DFT results

Crystal, Symmetry, Case, Method, Remark, Result
monoclinic hafnium oxide, P2₁/c, Mg–Ta complex (Mg_Hf–Ta_Hf), r2SCAN meta-GGA, -, minimum energy found with respect to the nearest pair for charge -1 and defect–defect distance 4.54 Å 0.25 eV
wurtzite GaN, P63mc, As on N's site next to Li on Ga's site, r2SCAN meta-GGA, As_N–Li_Ga can rearrange into a lower defect, minimum energy found with respect to the nearest pair for charge -2 and defect–defect distance 3.23 Å 0.26 eV; minimum energy found with respect to the nearest pair for charge -2 and defect–defect distance 3.73 Å 0.41 eV; minimum energy found with respect to the nearest pair for charge -2 and defect–defect distance 3.74 Å 0.42 eV; minimum energy found with respect to the nearest pair for charge -2 and defect–defect distance 4.54 Å 0.39 eV